Calculations on NiNbO4 (P2/c) with DFT (r2SCAN) yield a V/N of 10 Å³ per atom.
Calculations on Hf2Ti2C3N (R-3m) (+1% biaxial strain in the (0001) plane) with PET-OMat-S (machine-learned potential) yield an energy relative to the unstrained structure of 3.524 meV atom⁻¹ and a mean in-plane stress (negative in compression) of 4.968 GPa.
With DFT (LDA), we obtain for Ba2TiNbSe6 (P-3m1) a ΔHf of -1.4 eV atom⁻¹.
Calculations on orthorhombic CoMgO2 (No. 47) ((100) plane strained biaxially by +2%) with DFT (LDA) (remark: doubtful) yield an electronic DOS in a window of about ±0.4 eV centered on the Fermi energy of 0.705 states/eV per atom.
With DFT-PBE, we obtain for monoclinic Cd2SeSO8 (No. 6) ((001) plane strained biaxially by -1%) a cell length a of 4.942 angstrom, a length of lattice vector b of 6.545 angstrom, a c lattice constant of 5.064 angstrom, a ρ of 4.705 g cm⁻³, a mean nearest-neighbour (NN) spacing of 1.697 angstrom and a shortest O–X distance (X in the first shell) of 1.472 angstrom.
With DFT (LDA), we obtain for hexagonal PtIr3Cu6 (No. 187) (at a pressure of 8 GPa) a theoretical bandgap energy of 0.0 eV.
With LAK, we obtain for hexagonal WHfN2 (No. 187) (+4.5% biaxial strain in (0001), no Poisson relaxation) an electronic DOS in a window of about ±0.2 eV centered on the Fermi energy of 0.239 states/eV per atom and a mean carrier speed at the Fermi energy of 2.618 10⁵ m/s.
Calculations on cubic Ti4CoMgO8 (No. 216) with MACE-MPA-0 (machine-learned potential) yield a lowest zone-centre optic mode frequency (negative when imaginary) of 123.5 1/cm.